Calculated properties

Li₃BP₂O₈ (space group P1̄) was studied in DFT (r2SCAN), where its total magnetic moment per atom equals 0.00 μ_B/atom. In the lab, LiBr (NaCl structure, Fm-3m) shows a band gap of 7.6 eV. Within r2SCAN+rVV10, wurtzite LiBr (space group P63mc) is found to have a computed band gap Eg of 5.59 eV. MgHfMn2 (space group P3) was studied in DFT (r2SCAN), where its E_f equals -0.10 eV per atom. Within DFT (r2SCAN), Ti₄CuO₂ (space group Cmcm) is found to have a B0 of 193 GPa. Within DFT (r2SCAN), NiCr₂GeO₆ (space group R3) is found to have a largest local moment of 2.38 μB, a spontaneous magnetization of 0.00 T and a ferromagnetic stabilization energy relative to the lowest competing magnetic order of -77 meV per magnetic atom. The (110) surface of antiperovskite MgCo3C (space group Pm-3m) was studied in DFT (r2SCAN), where its surface energy per unit area equals 2.32 J/m^2. Within DFT (r2SCAN), the (11-2) surface of La2FeMoO6 (space group P21/c) is found to have a work function Φ of 3.28 eV. Sr₂HfZn (space group Pmma) was studied in DFT (r2SCAN), where its largest local moment equals 0.06 μB, its spontaneous magnetization equals 0.00 T and its abs(P(EF)) equals 0.00 %. Within DFT (r2SCAN), Nb₂PdSn₂ (space group Pmna) is found to have a total magnetic moment per atom of 0.00 μ_B/atom. Within DFT (r2SCAN), AlHfO₂(BO₃) (space group Cc) is found to have an atomic volume of 10.2 Å³/atom. ZnCoMn2O4 (space group I-42m) was studied in r2SCAN+U, where its atomic volume equals 12.5 Å³/atom. Within a learned potential, on a structure that the potential relaxed and DFT didn't, CaPt₂Sb (space group Cmcm) is found to have a mean atomic volume of the structure optimised with a machine-learned potential and not with DFT of 19.85 Å³/atom, an E_f (MLIP energy and geometry, not DFT-relaxed) of -0.699 eV per atom and a ΔE_MLIP vs. competing phases (MLIP-relaxed, not DFT-relaxed) of 129 meV atom⁻¹. Within DFT (r2SCAN), HfWRu (space group P3m1) is found to have an atomic volume of 16.5 Å³/atom. Mg₅V₃O₈ (space group Amm2) was studied in r2SCAN+U, where its E_f equals -2.70 eV per atom. Within DFT (r2SCAN), TiSi3 (space group P21/c) is found to have an atomic volume of 15.9 Å³/atom. PbFe₄TeO₉ (space group Pmc2₁) was studied in r2SCAN+U, where its mass density equals 5.70 g/cc.